tetragonal Fe2Co3Ni3 (space group P4mm) by PBE (remark: doubtful: it includes the strain energy of another functional's geometry) -> E_f -0.04 eV atom⁻¹
PbSnTe2 (space group P4/mmm) by r²SCAN -> E_f -0.39 eV atom⁻¹